* wurtzite-phase Al₀.₆₇Sc₀.₃₃N (0001) layer between two grounded Co-terminated CoAl (001) contacts, 8 cation planes thick, ordered alloy with zigzag chains of the rarer cation, CsCl-type CoAl strained to fit the film, abrupt single-domain model, at the interface that the polarization points toward: r2SCAN+rVV10 (remark: not checked against measurements) surface density of contacts between the film's Sc and the electrode's Co 14.5 per nm², shortest distance from a film scandium atom to an electrode cobalt atom 2.31 Å, average Sc–Co contact length (Sc in the film, Co in the electrode) 2.83 Å, surface density of contacts between the film's Sc and the electrode's Al 4.8 per nm², shortest distance from a film scandium atom to an electrode aluminum atom 3.13 Å, average Sc–Al contact length (Sc in the film, Al in the electrode) 3.30 Å